Computed values

r2SCAN+rVV10 gives initially bare α-Al2O3(0001), after adsorbing 7.3 HBr per nm² (1.37 nm² cell) (remark: a rebuilt layer, which a real surface needn't reach) a modification-induced vacuum level shift, measured against the potential deep inside the slab of 2.35 eV.
r²SCAN gives LaPd (Cmcm, no. 63) (at the r2SCAN equilibrium geometry, lattice constants ordered a < c < b) a mean Fermi velocity v<sub>F</sub> of 5.82 ×10⁵ m/s.
dielectric-dependent r2SCAN hybrid on r2SCAN geometries gives the perfect 60° dislocation in CdTe (F-43m) (Burgers vector 1/2⟨110⟩, line along ⟨110⟩, glide plane (111), core structure: glide set, with a 5/7 ring and a single period, dipole array with cores 22 Å apart) (remark: the same calculation in HSE06 missed its lab check) a highest occupied electronic state of the two cores, referenced to the bulk valence band edge (bulk E<sub>g</sub> = 1.82 eV) of 0.82 eV and a lowest unoccupied level relative to the bulk VBM (over both cores, bulk band gap 1.82 eV) of 1.69 eV.
HSE06 on r2SCAN geometries predicts that a Zn atom (bonded to 4 O at 1.90 to 2.16 Å) in low-density amorphous InGaZnO<sub>4</sub> (5.53 g/cm³) (undefected host, quenched structure no. 7) (remark: such values missed their lab check; a learned potential made the glass) has a ⁶⁷Zn C_Q of 32.1 MHz.
RPBE//r2SCAN+rVV10 predicts that the reaction O(surface) + Cl2(g) → 2 Cl(surface) + 1/2 O2(g) on initially unmodified, bare monoclinic HfO<sub>2</sub>(-111) in which 1.5 O per square nanometre have each given way to 2 Cl (1.31 nm² slab cell) (remark: not checked against measurements) has an avg. reaction energy, zero to current coverage of -0.69 eV.
r2SCAN with semicore states gives an O atom (bonded to 3 Ga at 1.81 to 1.90 Å) (the higher in coupling of 2 such) in glassy Ga<sub>2</sub>O<sub>3</sub> (undefected host, quenched structure no. 1) (remark: such values missed their lab check; a learned potential made the glass) a C_Q(¹⁷O) of 6.11 MHz.
HSE06+rVV10 on r2SCAN+rVV10 geometries gives one Ca atom on free-standing monolayer 1H-WSe2 with two Se vacancies, one in each face and as close as they can be (remark: the same calculation in r2SCAN+rVV10 missed its lab check) an E<sub>sheet</sub> + E<sub>free</sub> atom − E<sub>sheet</sub>+atom at the most stable site of 3.05 eV, a transition-state energy relative to the isolated atom, for passage through the sheet of 1.02 eV, a relative energy of the deepest site (zero: adatom on pristine sheet) of -2.30 eV and an energy at the through-sheet saddle point with respect to an adatom on the defect-free sheet of 1.77 eV.
RPBE on rescaled r2SCAN geometries gives interstitial O in Os (P63/mmc) (under 1 bar of O2, if no compound forms) (remark: the same calculation in r2SCAN missed its lab check on heats of solution) a base-10 logarithm of the solid solubility of oxygen at 100 °C in atoms per matrix atom of -44.6, a base-10 logarithm of the solid solubility of oxygen at 400 °C in atoms per matrix atom of -26.9 and a base-10 logarithm of the solid solubility of oxygen at 800 °C in atoms per matrix atom of -18.7.
RPBE//rev-vdW-DF2 predicts that the reaction CH2C* → CH2* + C* on Si-terminated CoSi2(111) (remark: not checked against measurements; the surface itself rearranges) has a reaction energy at infinite separation of the adsorbed species of 1.05 eV.
LAK on r2SCAN geometries gives a Ga atom (bonded to 4 O; 2.38 Å from the defect) at interstitial H (charge +1; as a hydroxyl; nearest metals Ga at 2.4 Å, In at 2.5 Å, Ga at 2.5 Å, Zn at 2.6 Å and Ga at 2.9 Å) in amorphous oxide with a metal composition of In:Ga:Zn = 2:2:1 (remark: such values missed their lab check; a learned potential made the glass) a ⁷¹Ga quadrupolar coupling constant C_Q of -11.1 MHz.
r²SCAN gives a Zn atom (bonded to 4 O; 3.05 Å from the defect) at an O vacancy holding one H (charge +1; as H on metal; the missing O was bonded to 1 In and 2 Zn; nearest metals Zn at 1.8 Å, In at 2.0 Å, Zn at 3.0 Å, Zn at 3.1 Å and Ga at 3.1 Å) in amorphous oxide with a metal composition of In:Ga:Zn = 1:1:4 (remark: such values missed their lab check; a learned potential made the glass) a ⁶⁷Zn C_Q of 29.1 MHz and an electric field gradient asymmetry parameter of 0.33.
RPBE ΔSCF on r2SCAN+rVV10 geometries predicts that an N atom (bonded to 2 C, and to Rh of the surface) of intact adsorbed pyridine on bare Rh(111) (coverage 1.01 per nm²) (remark: not checked against measurements) has a core-level N 1s binding-energy shift (relative to N bonded to 2 C in gaseous pyridine, after adding the adsorbate-free surface's work function) of -1.74 eV.